First-principles data

Crystal; Symmetry; System; Theory; Remark; Isotropic ¹³C hyperfine coupling a [MHz]; Axial ¹³C hyperfine coupling b (A∥ = a + 2b) [MHz]; Net spin on the atom (in its Voronoi cell) [electrons]
4H-SiC; P63mc; interstitial C next to interstitial F, 4H polytype, charge -2, spin 1/2, about Cs symmetry, nucleus: C with 1 C at 1.45 Å and 3 Si at 1.80 to 1.93 Å, part of the defect and with the most spin, mean of 2 alike; PBEsol on HSE06 geometries; -; 18.7; 24.8; 0.252
diamond (C); -; B substitutional paired with a vacancy, charge 0, spin 1/2, about Cs symmetry, nucleus: C with 4 C at 1.54 to 1.56 Å, 2.44 Å from the atom with the most spin, mean of 2 alike, the lower in isotropic coupling's size of 2 such; PBEsol on HSE06 geometries; may be spin-contaminated; 19.5; 3.23; 0.025